Computed values

Compound  Symmetry  Case  Theory  Remark  Result
alpha-quartz SiO₂  #154  Ge dopant on a Si site complexed with an O vacancy, spin-polarized, total moment 1 μB at charge state +1 and 0 μB at charge state 0, not the lowest-energy structure but a metastable one at charge state 0  r²SCAN  one charge is never the lowest (negative U)  generalized coordinate change ΔQ, charge states +1/0 3.34 amu^½ Å; maximum displacement of any atom between the q = +1 and q = 0 geometries 0.35 Å
a-In–Ga–Zn–O with cation ratio In:Ga:Zn = 2:3:1  -  O atom (bonded to 2 In, 1 Ga and 1 Zn at 1.98 to 2.21 Å), pristine structure from quench run 8  LAK on r2SCAN geometries  such values missed their lab check; a learned potential made the glass  ¹⁷O C_Q -2.60 MHz